Calculated properties

formula	space group	theory	result
Li2Cd2O3	C2/m	r²SCAN	E_f -1.51 eV per atom
N4 Sc1 Zr4(201) surface	No. 12	r²SCAN	surface formation energy 1.79 J/m²
Ag2 Ge1 Hg1 S2 Te2	No. 5	r²SCAN	E_f -0.20 eV per atom
Fe3 Ga1 Ni6	No. 11	r²SCAN	net magnetic moment μ 1.22 μB/atom